Relaxed structures from a DFT study of vanadium (V, which isn't a vacancy) on Al's site in ScAl7N8 (Cm)

They can include metastable forms and reference structures, such as a clean host or a free molecule. Learned potentials proposed many of the starting structures, and made any amorphous part.

A periodic cell (Al55N64Sc8V, charge -2, atomic moments summing to 3 μB), relaxed in r2SCAN:
128
Lattice="-10.0372 -6.3218 -0.0035 10.0372 -6.3218 0.0035 0.0141 -6.3218 10.9645" pbc="T T T"
N -2.929 -9.492 0.006
Al 0.022 -9.495 0.031
N 1.955 -9.492 0.008
N -2.726 -6.322 0.026
Sc -0.145 -6.322 -0.001
N 1.998 -6.322 0.003
Al 5.023 -6.322 0.036
N 6.985 -6.322 0.018
N -2.929 -3.151 0.006
N 1.955 -3.152 0.008
Al 0.022 -3.148 0.031
Al -2.483 -11.053 0.941
Al -2.446 -7.927 0.949
Al 2.537 -7.891 0.929
Al 7.554 -7.912 0.944
Al 2.537 -4.752 0.93
Al -2.446 -4.717 0.948
Al 2.541 -11.074 0.966
N -0.593 -10.989 0.993
N -0.554 -8.036 1.019
Al -7.497 -7.891 0.963
N 4.423 -7.826 0.973
N 4.423 -4.817 0.972
N -0.554 -4.607 1.019
N -0.593 -1.653 0.993
N -5.682 -7.884 1.117
N -5.682 -4.758 1.118
Al 5.029 -7.895 2.734
Al 5.029 -4.748 2.734
N -3.091 -11.075 2.755
Al 0.009 -11.05 2.756
N 1.902 -11.055 2.782
N -8.135 -7.91 2.779
Al -4.994 -7.882 2.778
N -3.077 -7.886 2.767
Al 0.046 -7.929 2.757
N 1.95 -7.922 2.767
N 6.947 -7.891 2.759
Al -4.994 -4.762 2.778
N -3.077 -4.758 2.766
Al 0.046 -4.714 2.758
N 1.95 -4.721 2.767
Al 0.009 -1.593 2.756
Al -2.521 -9.48 3.641
N -0.638 -9.485 3.554
Al 7.516 -9.486 3.644
N -5.651 -6.322 3.596
Al 2.52 -6.322 3.642
N 4.4 -6.322 3.55
N -0.638 -3.159 3.554
Al -2.466 -12.644 3.657
N -0.551 -12.643 3.668
Al 2.503 -12.643 3.651
Al -7.451 -9.472 3.658
N -5.539 -9.487 3.689
Al 2.586 -9.493 3.661
N 4.498 -9.478 3.693
Al -2.433 -6.322 3.654
N -0.511 -6.322 3.667
N -2.965 -12.644 5.48
Al 0.025 -12.644 5.506
N 1.973 -12.644 5.506
Sc 5.026 -12.644 5.505
N -7.975 -9.478 5.48
Al -4.985 -9.474 5.512
N -3.03 -9.475 5.498
Sc -0.005 -9.479 5.48
N 2.062 -9.487 5.484
Al 5.052 -9.491 5.516
N 7.007 -9.49 5.501
Sc 10.032 -9.487 5.484
N -2.94 -6.322 5.482
Al 0.04 -6.322 5.516
N 1.996 -6.322 5.504
Sc 4.994 -6.322 5.509
Al -2.471 -14.211 6.421
Al 2.551 -14.236 6.432
Al -2.471 -11.076 6.421
Al 2.551 -11.051 6.432
Al 7.567 -11.078 6.435
Al -7.471 -11.038 6.432
Al -2.47 -7.887 6.432
Al 2.566 -7.927 6.436
N -0.587 -14.135 6.454
N -0.587 -11.152 6.454
N 4.432 -10.977 6.477
N -5.597 -10.938 6.452
N -5.605 -7.988 6.473
N 4.441 -8.027 6.455
N -0.591 -7.806 6.47
N -0.591 -4.838 6.469
N -3.063 -14.245 8.219
Al 0.03 -14.208 8.218
N 1.93 -14.212 8.233
N -8.135 -11.064 8.221
Al 0.03 -11.079 8.218
N 1.93 -11.076 8.232
Al -4.989 -11.039 8.244
N -3.063 -11.042 8.219
Al 5.031 -11.046 8.245
N 6.949 -11.05 8.244
Al -5.006 -7.919 8.242
N -3.088 -7.916 8.24
Al 0.015 -7.888 8.23
N 1.902 -7.902 8.224
Al 5.049 -7.927 8.246
Al 0.015 -4.756 8.23
N -5.641 -12.644 8.863
N -0.603 -12.644 8.976
N -5.676 -9.466 9.002
N 4.361 -9.499 9.005
N -0.64 -6.322 9.027
Al -2.443 -15.795 9.146
N -0.528 -15.803 9.141
Al 2.497 -15.808 9.122
Al -7.472 -12.644 9.089
Al -2.501 -12.644 9.122
N 4.476 -12.643 9.148
Al 7.514 -12.644 9.132
Al -2.442 -9.492 9.146
N -0.528 -9.485 9.141
Al 2.497 -9.48 9.122
Al 2.548 -12.644 9.154
V -4.931 -12.642 10.844
Sc -5.01 -15.703 10.943
N -7.945 -12.644 10.942
Sc -5.01 -9.584 10.943
Sc 0.021 -6.322 10.955

A periodic cell (Al55N64Sc8V, charge -1, atomic moments summing to 2.5 μB), relaxed in r2SCAN:
128
Lattice="-10.0372 -6.3218 -0.0035 10.0372 -6.3218 0.0035 0.0141 -6.3218 10.9645" pbc="T T T"
N -2.918 -9.492 0.004
Al 0.028 -9.488 0.03
N 1.973 -9.482 0.012
Sc 5.02 -9.473 0.007
N -2.879 -6.318 0.021
Sc -0.078 -6.319 0.001
N 2.026 -6.318 0.002
Al 5.04 -6.307 0.035
N 6.994 -6.321 0.021
N -2.938 -3.152 0.005
Al 0.02 -3.157 0.028
N 1.956 -3.165 0.006
Al -2.458 -11.055 0.943
Al -2.457 -7.913 0.943
Al 2.538 -7.881 0.942
Al 7.576 -7.907 0.946
Al 2.547 -4.751 0.938
Al -2.462 -4.728 0.949
Al 2.567 -11.054 0.96
N -0.568 -10.994 0.986
N -0.563 -8.017 1.007
Al -7.5 -7.93 0.971
N 4.423 -7.792 0.992
N 4.43 -4.822 0.983
N -0.572 -4.624 1.008
N -0.573 -1.651 0.986
N -5.67 -7.954 1.124
N -5.62 -4.733 1.055
Al -4.994 -11.071 2.739
Al 5.044 -7.882 2.75
N -3.077 -11.075 2.755
N 1.932 -11.052 2.768
Al 0.03 -11.049 2.752
Al -10.018 -7.916 2.754
N -8.123 -7.916 2.778
Al -4.976 -7.901 2.796
N -3.068 -7.889 2.768
Al 0.042 -7.925 2.755
N 1.949 -7.918 2.766
N 6.959 -7.887 2.759
N -3.069 -4.755 2.768
Al -4.975 -4.748 2.766
Al 0.041 -4.716 2.754
N 1.948 -4.722 2.764
N -0.623 -9.488 3.549
N -0.63 -3.157 3.55
Al 2.514 -12.645 3.646
Al -2.505 -9.484 3.642
Al 7.527 -9.483 3.646
N -5.64 -6.317 3.563
Al 2.519 -6.319 3.644
N 4.402 -6.316 3.554
Al -2.447 -12.64 3.661
N -0.531 -12.641 3.668
Al -7.451 -9.479 3.665
N -5.536 -9.492 3.696
Al 2.59 -9.486 3.662
N 4.505 -9.475 3.683
Al -2.43 -6.321 3.659
N -0.51 -6.321 3.667
N -2.952 -12.643 5.485
Al 0.038 -12.643 5.51
N 1.989 -12.644 5.502
Sc 5.024 -12.644 5.492
N -7.976 -9.478 5.483
Al -4.973 -9.476 5.513
N -3.019 -9.48 5.501
Sc -0.002 -9.481 5.483
N 2.066 -9.489 5.482
Al 5.063 -9.49 5.513
N 7.018 -9.487 5.503
Sc 10.031 -9.485 5.486
N -2.942 -6.322 5.484
Al 0.044 -6.322 5.515
N 1.998 -6.323 5.504
Sc 5.009 -6.323 5.499
Al -2.461 -14.21 6.428
Al 2.557 -14.238 6.432
Al -2.46 -11.079 6.43
Al 2.559 -11.05 6.431
Al 7.576 -11.08 6.435
Al -7.477 -11.041 6.425
N -5.6 -10.946 6.443
Al -2.461 -7.886 6.432
Al 2.568 -7.927 6.43
N -0.576 -14.131 6.465
N -0.577 -11.155 6.465
N 4.442 -10.977 6.472
N -5.596 -7.992 6.476
N 4.445 -8.02 6.452
N -0.581 -7.805 6.473
N -0.58 -4.839 6.473
N -3.064 -14.247 8.229
Al 0.039 -14.205 8.227
N 1.946 -14.212 8.239
Al -10.007 -11.079 8.229
N -8.111 -11.069 8.228
Al 0.036 -11.083 8.227
N 1.94 -11.079 8.235
N 6.963 -11.052 8.245
Al -4.983 -11.033 8.198
N -3.07 -11.045 8.234
Al 5.047 -11.047 8.237
Al -4.988 -7.92 8.238
N -3.075 -7.914 8.242
Al 0.028 -7.887 8.232
N 1.923 -7.897 8.229
Al 5.057 -7.926 8.229
N -5.581 -12.632 8.924
N -0.611 -12.644 9.004
N -5.642 -9.484 9.023
N 4.377 -9.493 9.005
N -0.617 -6.322 9.041
Al -2.428 -15.8 9.143
N -0.513 -15.804 9.142
Al 2.514 -15.808 9.125
Al -7.437 -12.645 9.085
Al -2.507 -12.649 9.131
Al 2.571 -12.643 9.149
N 4.493 -12.645 9.15
Al 7.534 -12.643 9.138
Al -2.435 -9.487 9.143
N -0.521 -9.485 9.142
Al 2.507 -9.482 9.122
Sc -4.989 -15.762 10.939
N -7.863 -12.652 10.954
V -5.085 -12.73 10.956
Sc -9.962 -12.644 10.953

A periodic cell (Al55N64Sc8V, charge +1, atomic moments summing to 0.9 μB), relaxed in r2SCAN:
128
Lattice="-10.0372 -6.3218 -0.0035 10.0372 -6.3218 0.0035 0.0141 -6.3218 10.9645" pbc="T T T"
N -2.963 -9.484 0
Al 0.031 -9.479 0.026
N 1.991 -9.481 0.02
Sc 5.009 -9.48 0.007
V -5.057 -6.322 0.004
N -3.077 -6.322 0.009
N 2.076 -6.322 0.002
Al 5.063 -6.322 0.026
N 7.015 -6.322 0.02
N -2.963 -3.16 0
Al 0.031 -3.165 0.026
N 1.991 -3.162 0.021
Sc 5.009 -3.164 0.007
Al -2.461 -11.052 0.946
Al -2.465 -7.932 0.95
Al 7.577 -7.914 0.95
Al -2.466 -4.712 0.95
Al 2.509 -11.067 0.956
N -0.573 -10.972 0.985
N -0.588 -7.99 0.984
Al -7.529 -7.898 0.952
Al 2.559 -7.884 0.95
N -5.621 -7.785 1.022
N 4.445 -7.812 0.987
N -5.62 -4.858 1.022
Al 2.559 -4.76 0.951
N 4.445 -4.832 0.986
N -0.589 -4.654 0.984
N -0.573 -1.671 0.985
Al -4.978 -11.084 2.747
Al -10.008 -7.919 2.749
Al 0.034 -7.918 2.748
Al 0.034 -4.725 2.748
N -3.071 -11.078 2.755
N 1.941 -11.05 2.761
Al 0.029 -11.046 2.753
N -8.096 -7.915 2.758
Al -4.967 -7.885 2.792
N -3.074 -7.888 2.755
N 1.943 -7.917 2.755
Al 5.059 -7.881 2.751
N 6.966 -7.888 2.759
Al -4.967 -4.757 2.793
N -3.074 -4.756 2.755
N 1.943 -4.727 2.755
N -0.62 -9.481 3.543
N 4.397 -6.322 3.542
N -0.62 -3.162 3.542
Al -2.5 -9.487 3.642
Al 7.538 -9.479 3.646
N -5.642 -6.321 3.55
Al 2.512 -6.322 3.641
Al -2.43 -12.644 3.66
N -0.514 -12.643 3.666
Al 2.507 -12.643 3.651
Al -7.454 -9.486 3.657
N -5.534 -9.484 3.66
Al 2.583 -9.479 3.66
N 4.504 -9.481 3.664
Al -2.425 -6.322 3.661
N -0.514 -6.322 3.663
N -2.947 -12.644 5.481
Al 0.044 -12.644 5.515
N 1.999 -12.644 5.503
Sc 5.02 -12.643 5.497
N -7.961 -9.481 5.477
Al -4.972 -9.479 5.51
N -3.021 -9.482 5.495
Sc 0.004 -9.483 5.48
N 2.076 -9.484 5.481
Al 5.064 -9.486 5.514
N 7.016 -9.483 5.499
N -2.946 -6.322 5.479
Al 0.046 -6.322 5.512
N 1.999 -6.322 5.498
Sc 5.02 -6.322 5.48
Sc 0.004 -3.161 5.479
Al -2.453 -14.21 6.419
Al 2.559 -14.24 6.431
Al -2.453 -11.077 6.419
Al 7.582 -11.079 6.43
Al -7.477 -11.047 6.418
Al 2.559 -11.047 6.431
Al -2.455 -7.887 6.426
Al 2.56 -7.918 6.422
N -0.572 -14.131 6.473
N -0.572 -11.156 6.473
N -5.593 -10.966 6.465
N 4.444 -10.966 6.48
N -5.593 -7.998 6.477
N 4.444 -7.999 6.468
N -0.572 -7.809 6.471
N -0.571 -4.835 6.471
N -3.07 -14.241 8.234
Al 0.041 -14.205 8.231
N 1.949 -14.209 8.244
Al -9.998 -11.078 8.225
N -8.083 -11.075 8.235
Al 0.04 -11.082 8.231
N 1.949 -11.079 8.244
Al -4.966 -11.01 8.204
N -3.069 -11.047 8.235
Al 5.066 -11.05 8.236
N 6.973 -11.048 8.243
Al 5.071 -7.955 8.208
Al -4.971 -7.916 8.232
N -3.064 -7.918 8.239
Al 0.039 -7.887 8.228
N 1.954 -7.891 8.239
N -0.624 -12.644 9.035
N -5.631 -9.48 9.04
N 4.406 -9.486 9.043
N -0.608 -6.322 9.031
Al -2.424 -15.808 9.139
N -0.509 -15.804 9.147
Al 2.516 -15.8 9.124
Al -7.474 -12.644 9.115
N -5.527 -12.643 9.104
Al -2.498 -12.644 9.097
Al 2.597 -12.644 9.141
N 4.513 -12.644 9.148
Al 7.542 -12.644 9.126
Al -2.424 -9.48 9.139
N -0.509 -9.483 9.147
Al 2.516 -9.488 9.125
N -7.923 -12.644 10.954
Sc 0.023 -12.644 10.962
Sc 0.014 -6.322 10.958

A periodic cell (Al55N64Sc8V, charge -1, atomic moments summing to 2.5 μB), relaxed in r2SCAN with forces of up to 0.11 eV/Å left:
128
Lattice="-10.0372 -6.3218 -0.0035 10.0372 -6.3218 0.0035 0.0141 -6.3218 10.9645" pbc="T T T"
N -2.949 -9.49 0.007
Al 0.02 -9.483 0.028
N 1.955 -9.481 0.008
N -2.869 -6.327 0.018
N 2.028 -6.325 0.004
Al 5.038 -6.338 0.032
N 6.993 -6.323 0.022
N -2.921 -3.154 0.004
Al 0.029 -3.158 0.028
N 1.975 -3.159 0.013
Sc 5.009 -3.169 0.008
Al -2.464 -11.057 0.941
Al -2.459 -7.919 0.95
Al 2.546 -7.895 0.938
Al 7.578 -7.912 0.943
Al 2.534 -4.76 0.944
Al -2.454 -4.729 0.942
N -0.577 -10.986 0.987
Al 2.53 -11.044 0.974
N -0.572 -8.015 1.009
Al -7.472 -7.902 0.954
N 4.43 -7.827 0.978
N 4.42 -4.855 0.99
N -0.562 -4.628 1.008
N -0.57 -1.657 0.986
N -5.621 -7.895 1.051
N -5.678 -4.702 1.126
Al -10.008 -7.917 2.747
Al 5.039 -7.895 2.739
Al 5.04 -4.761 2.749
N -3.084 -11.079 2.752
Al 5.055 -11.067 2.801
Al 0.016 -11.049 2.756
N 1.912 -11.05 2.782
N -8.106 -7.913 2.763
Al -4.982 -7.893 2.766
N -3.075 -7.888 2.766
Al 0.036 -7.927 2.756
N 1.943 -7.92 2.763
N 6.955 -7.891 2.753
N -3.073 -4.755 2.764
Al 0.039 -4.718 2.758
N 1.944 -4.727 2.767
N -0.627 -3.156 3.55
Al 2.509 -12.643 3.648
Al -2.515 -9.483 3.64
N -0.634 -9.486 3.55
Al 7.528 -9.481 3.644
N -5.645 -6.327 3.569
Al 2.516 -6.325 3.645
N 4.397 -6.327 3.551
Al -2.448 -12.647 3.655
N -0.533 -12.648 3.665
Al -7.451 -9.48 3.658
N -5.537 -9.49 3.679
Al 2.583 -9.485 3.664
N 4.497 -9.473 3.698
Al -2.434 -6.323 3.657
N -0.515 -6.322 3.669
N -2.957 -12.643 5.478
Al 0.033 -12.643 5.508
N 1.984 -12.644 5.504
Sc 5.023 -12.643 5.496
N -7.973 -9.479 5.478
Al -4.98 -9.477 5.512
N -3.026 -9.478 5.497
Sc -0.009 -9.48 5.484
N 2.059 -9.485 5.482
Al 5.059 -9.489 5.518
N 7.013 -9.486 5.503
Sc 10.033 -9.485 5.487
N -2.945 -6.32 5.482
Al 0.039 -6.32 5.517
N 1.993 -6.32 5.503
Sc 5.006 -6.319 5.493
Al -2.466 -14.208 6.425
Al 2.553 -14.239 6.43
Al -2.466 -11.077 6.424
Al 7.57 -11.079 6.437
Al -7.475 -11.04 6.428
Al 2.551 -11.047 6.428
N 4.431 -8.015 6.445
Al -2.466 -7.886 6.431
Al 2.553 -7.923 6.427
N -0.584 -14.132 6.462
N -0.581 -11.156 6.462
N 4.435 -10.973 6.479
N -5.597 -10.949 6.454
N -5.601 -7.989 6.47
N -0.585 -7.804 6.475
N -0.586 -4.835 6.475
N -3.07 -14.242 8.232
Al 0.034 -14.206 8.221
N 1.937 -14.208 8.235
Al -10.011 -11.078 8.231
N -8.114 -11.068 8.228
Al 0.039 -11.08 8.222
N 1.944 -11.077 8.236
Al -4.979 -11.04 8.231
N -3.061 -11.042 8.228
Al 5.047 -11.043 8.24
N 6.959 -11.05 8.248
Al -4.991 -7.918 8.233
N -3.077 -7.914 8.242
Al 0.031 -7.886 8.232
N 1.928 -7.902 8.232
Al 5.054 -7.935 8.196
N -5.584 -12.658 8.932
N -0.607 -12.643 8.998
N -5.664 -9.471 9.002
N 4.393 -9.479 9.026
N -0.622 -6.322 9.036
Al -2.438 -15.799 9.146
N -0.523 -15.8 9.143
Al 2.504 -15.803 9.122
Al -7.447 -12.644 9.091
Al -2.5 -12.639 9.126
Al 2.568 -12.644 9.15
N 4.49 -12.641 9.147
Al 7.53 -12.644 9.136
Al -2.429 -9.487 9.143
N -0.513 -9.484 9.14
Al 2.512 -9.485 9.126
V -5.049 -12.545 10.943
Sc -4.992 -9.537 10.936
Sc -9.984 -12.643 10.953
N -7.889 -12.635 10.951
Sc -0.064 -12.646 10.961

A periodic cell (Al27N32Sc4V, charge +2), relaxed in HSE06 with forces of up to 0.26 eV/Å left:
64
Lattice="-5.0116 6.3218 5.4805 5.0116 6.3218 -5.4805 -5.0257 6.3218 -5.484" pbc="T T T"
Al 0.019 11.055 -8.217
N -0.628 9.492 -7.407
Al -2.517 9.477 -7.322
Al -2.435 12.642 -7.301
N -0.524 12.642 -7.306
V 0.02 6.319 -5.454
N 1.855 6.32 -5.461
Al -4.997 9.483 -5.461
N -3.025 9.472 -5.462
Sc -0.013 9.51 -5.492
N 2.042 9.484 -5.485
N -2.971 12.642 -5.487
Al -4.996 15.802 -5.46
N -3.023 15.812 -5.463
N -0.555 7.725 -4.531
Al -2.525 7.885 -4.54
N -5.614 7.98 -4.508
Al 2.553 7.963 -4.513
N -5.608 10.971 -4.492
Al -2.471 11.082 -4.545
N -0.585 11.148 -4.494
Al -2.471 14.202 -4.545
N -5.607 14.313 -4.492
N -5.614 17.304 -4.508
Al -4.975 10.997 -2.753
Al -4.975 14.288 -2.753
N -3.072 4.727 -2.739
Al 0.051 4.766 -2.688
N 1.939 4.751 -2.725
Al -4.992 7.906 -2.737
N -3.073 7.914 -2.739
Al 0.05 7.874 -2.688
N 1.939 7.889 -2.725
N -3.084 11.044 -2.727
Al 0.025 11.083 -2.733
N -3.084 14.239 -2.727
N -0.628 6.32 -1.943
N -5.638 9.47 -1.927
Al -2.515 12.642 -1.896
N -0.643 12.643 -1.917
Al -2.44 3.164 -1.828
N -0.521 3.168 -1.837
Al -2.518 6.32 -1.84
Al -7.528 9.486 -1.843
Al -2.438 9.476 -1.829
N -0.519 9.473 -1.836
Al -7.497 12.642 -1.835
N -5.524 12.643 -1.753
Al -4.981 6.321 0.026
N -3.029 6.32 0.012
Sc -0.012 6.32 0.005
Sc -5.024 9.454 -0.012
N -2.968 9.477 -0.005
Sc -10.025 12.641 -0.009
N -7.955 12.643 -0.005
Al -2.47 4.734 0.942
Al -2.47 7.905 0.942
Al -7.537 11.078 0.94
N -5.567 11.236 0.95
N -5.596 7.815 0.985
Al -2.458 10.999 0.967
Al -4.987 7.88 2.747
N -3.068 4.758 2.762
N -3.068 7.883 2.762

A periodic cell (Al27N32Sc4V, charge +1, net moment 1 μB), relaxed in HSE06 with forces of up to 0.23 eV/Å left:
64
Lattice="-5.0116 6.3218 5.4805 5.0116 6.3218 -5.4805 -5.0257 6.3218 -5.484" pbc="T T T"
Al 0.012 11.053 -8.213
N -0.63 9.488 -7.402
Al -2.519 9.482 -7.324
Al -2.441 12.645 -7.303
N -0.528 12.644 -7.299
V -0.033 6.323 -5.468
N 1.918 6.323 -5.469
Al -4.998 9.48 -5.458
N -3.036 9.48 -5.465
Sc -0.016 9.489 -5.476
N 2.044 9.483 -5.483
Sc -5.034 12.646 -5.474
N -2.968 12.644 -5.483
Al -4.997 15.809 -5.458
N -3.035 15.81 -5.466
N -0.592 7.778 -4.478
Al -2.503 7.897 -4.529
Al 2.549 7.93 -4.536
N -5.605 7.979 -4.503
N -5.609 10.969 -4.501
Al -2.472 11.082 -4.541
N -0.585 11.149 -4.497
Al -2.472 14.207 -4.542
N -5.61 14.321 -4.5
N -5.606 17.309 -4.504
Al -4.985 11.014 -2.754
Al -4.984 14.276 -2.754
N -3.085 4.729 -2.724
Al 0.043 4.762 -2.697
N 1.942 4.756 -2.724
Al -4.999 7.915 -2.732
N -3.085 7.916 -2.725
Al 0.044 7.884 -2.697
N 1.942 7.889 -2.726
N -3.084 11.049 -2.729
Al 0.02 11.084 -2.732
N -3.083 14.24 -2.73
N -0.624 6.323 -1.925
N -5.642 9.479 -1.921
Al -2.515 12.645 -1.862
N -0.633 12.645 -1.92
Al -2.442 3.162 -1.826
N -0.523 3.163 -1.824
Al -2.514 6.323 -1.839
Al -7.532 9.485 -1.846
Al -2.442 9.483 -1.826
N -0.524 9.483 -1.824
Al -7.476 12.645 -1.848
N -5.528 12.645 -1.834
Al -4.983 6.323 0.031
N -3.029 6.322 0.018
Sc -5.027 9.478 0.005
N -2.967 9.486 -0.002
Sc -10.018 12.645 -0.009
N -7.935 12.644 -0.009
Al -2.47 4.727 0.944
Al -2.47 7.918 0.943
Al -2.464 11.038 0.946
N -5.597 7.819 0.984
Al -7.515 11.07 0.952
N -5.603 11.19 1.002
Al -4.991 7.883 2.748
N -3.077 4.758 2.759
N -3.076 7.889 2.759

A periodic cell (Al27N32Sc4V, net moment 2 μB), relaxed in HSE06 with forces of up to 0.16 eV/Å left:
64
Lattice="-5.0116 6.3218 5.4805 5.0116 6.3218 -5.4805 -5.0257 6.3218 -5.484" pbc="T T T"
Al 0.012 11.044 -8.209
N -0.634 9.475 -7.414
Al -2.52 9.479 -7.327
Al -2.448 12.642 -7.306
N -0.533 12.642 -7.299
Al -2.521 15.805 -7.327
V -0.074 6.32 -5.463
N 2.011 6.32 -5.468
Al -4.996 9.472 -5.458
N -3.044 9.484 -5.47
Sc -0.005 9.493 -5.481
N 2.059 9.473 -5.48
N -2.968 12.642 -5.484
Al -4.996 15.812 -5.459
N -3.044 15.8 -5.47
Al -2.487 7.908 -4.521
Al 2.556 7.903 -4.54
N -5.59 7.978 -4.496
N -5.607 10.96 -4.517
Al -2.471 11.079 -4.541
N -0.588 11.154 -4.501
Al -2.472 14.205 -4.541
N -5.608 14.325 -4.517
N -5.59 17.306 -4.496
N -0.612 7.876 -4.446
Al -4.989 11.032 -2.763
Al -4.989 14.252 -2.764
N -3.092 4.725 -2.713
Al 0.034 4.746 -2.708
N 1.941 4.753 -2.723
Al -5 7.919 -2.728
N -3.092 7.916 -2.713
Al 0.034 7.895 -2.708
N 1.941 7.886 -2.723
N -3.079 11.047 -2.73
Al 0.02 11.08 -2.739
N -3.079 14.237 -2.73
N -0.621 6.32 -1.924
N -5.646 9.487 -1.933
Al -7.462 12.642 -1.865
N -5.562 12.642 -1.932
N -0.616 12.642 -1.931
N -0.523 3.148 -1.813
Al -2.438 3.155 -1.823
Al -2.511 6.32 -1.841
Al -2.439 9.485 -1.823
N -0.524 9.492 -1.813
Al -2.508 12.642 -1.836
Al -4.983 6.321 0.028
N -3.028 6.32 0.018
Sc -0.008 6.321 0.008
Sc -5.017 9.469 -0.001
N -2.953 9.489 0.001
Sc -10.017 12.642 -0.011
N -7.913 12.642 -0.008
Al -2.464 4.718 0.941
Al -2.464 7.922 0.941
Al -2.456 11.059 0.94
N -5.6 7.808 0.979
Al -7.498 11.055 0.96
N -5.624 11.086 1.034
N -3.085 4.747 2.75
Al -4.992 7.882 2.741
N -3.084 7.893 2.749

A periodic cell (Al27N32Sc4V, charge -1, net moment 3 μB), relaxed in HSE06 with forces of up to 0.15 eV/Å left:
64
Lattice="-5.0116 6.3218 5.4805 5.0116 6.3218 -5.4805 -5.0257 6.3218 -5.484" pbc="T T T"
Al 0.008 11.042 -8.2
N -0.644 9.475 -7.418
Al -2.523 9.479 -7.329
Al -2.452 12.643 -7.305
N -0.538 12.643 -7.298
Al -2.525 15.803 -7.332
N 2.121 6.324 -5.463
Al -4.992 9.466 -5.452
N -3.048 9.485 -5.474
Sc -0.001 9.472 -5.483
N 2.068 9.475 -5.474
Sc -5.031 12.644 -5.456
N -2.965 12.644 -5.481
Al -4.998 15.815 -5.462
N -3.057 15.799 -5.479
Al -2.482 7.909 -4.518
Al 2.567 7.9 -4.543
N -5.573 7.979 -4.487
N -5.6 10.949 -4.522
Al -2.464 11.075 -4.545
N -0.583 11.156 -4.515
Al -2.458 14.216 -4.549
N -5.605 14.337 -4.525
N -5.573 17.301 -4.486
N -0.632 7.926 -4.416
Al 0.016 11.08 -2.751
Al -4.996 14.246 -2.761
N -3.104 4.725 -2.691
Al 0.026 4.735 -2.691
N 1.938 4.756 -2.721
Al -4.998 7.92 -2.723
N -3.093 7.913 -2.701
Al 0.028 7.901 -2.709
N 1.939 7.882 -2.724
Al -4.995 11.044 -2.747
N -3.073 11.046 -2.738
N -3.075 14.24 -2.739
N -5.601 12.649 -2.039
N -0.61 12.646 -1.955
N -0.615 6.323 -1.905
N -5.661 9.482 -1.95
Al -7.46 12.644 -1.879
Al -2.439 3.149 -1.817
N -0.528 3.137 -1.793
Al -2.505 6.319 -1.832
Al -2.436 9.491 -1.823
N -0.524 9.503 -1.808
Al -2.51 12.642 -1.83
Al -4.983 6.328 0.027
N -3.026 6.321 0.025
Sc -5.007 9.523 -0.017
N -2.934 9.489 0.001
N -7.919 12.637 -0.01
V -5.096 12.59 0.018
Sc -0.006 12.641 -0.015
Al -2.454 4.716 0.944
Al -2.458 7.928 0.942
Al -2.447 11.065 0.934
N -5.59 7.824 0.96
Al -7.513 11.044 0.972
N -5.674 11.008 1.104
N -3.095 4.741 2.743
Al -4.998 7.892 2.726
N -3.097 7.904 2.743

A periodic cell (Al27N32Sc4V, charge -2, net moment 4 μB), relaxed in HSE06:
64
Lattice="-5.0116 6.3218 5.4805 5.0116 6.3218 -5.4805 -5.0257 6.3218 -5.484" pbc="T T T"
Al 0.013 11.041 -8.186
N -0.664 9.489 -7.423
Al -2.533 9.478 -7.327
Al -2.459 12.642 -7.308
N -0.548 12.642 -7.301
Al -2.532 15.806 -7.327
N 2.313 6.32 -5.468
Sc 0 9.356 -5.494
Al -4.988 9.472 -5.451
N -3.054 9.479 -5.477
N 2.084 9.475 -5.473
N -2.948 12.642 -5.479
Al -4.988 15.812 -5.45
N -3.054 15.805 -5.477
Sc -5.016 12.642 -5.419
Al -2.443 11.056 -4.559
Al -2.443 14.228 -4.559
Al -2.517 7.874 -4.517
Al 2.586 7.918 -4.534
N -5.559 8.005 -4.465
N -5.601 10.945 -4.511
N -0.567 11.117 -4.544
N -5.601 14.339 -4.511
N -5.559 17.279 -4.465
N -0.693 7.878 -4.364
N -3.063 11.039 -2.753
Al 0.019 11.062 -2.777
N -3.063 14.244 -2.754
N -3.105 4.731 -2.678
Al 0.006 4.76 -2.699
N 1.929 4.757 -2.722
Al -4.999 7.921 -2.705
N -3.105 7.91 -2.678
Al 0.006 7.88 -2.699
N 1.928 7.883 -2.723
Al -4.998 11.041 -2.723
Al -4.998 14.243 -2.722
N -5.653 12.642 -2.076
N -0.597 12.642 -2.014
N -0.619 6.32 -1.855
N -5.675 9.474 -1.942
Al -7.503 12.642 -1.861
Al -2.49 12.642 -1.86
N -0.525 3.137 -1.798
Al -2.436 3.152 -1.817
Al -2.506 6.32 -1.813
Al -2.435 9.488 -1.817
N -0.524 9.503 -1.798
V -4.912 12.642 -0.097
Al -4.988 6.32 0.026
N -3.032 6.32 0.036
N -2.928 9.487 0.007
Sc -5.011 9.606 -0.013
N -8.035 12.642 -0.02
Sc -0.127 12.642 -0.027
Al -2.457 4.714 0.944
N -5.578 7.845 0.936
Al -2.457 7.927 0.944
Al -2.426 11.044 0.947
Al -7.528 11.088 0.963
N -5.704 11.084 1.116
N -3.101 4.731 2.737
Al -4.993 7.9 2.704
N -3.101 7.909 2.737
